First-principles data

1. TaCo2Ni (space group R-3m): DFT (r2SCAN) magnetic moment 0.2 Bohr magnetons per atom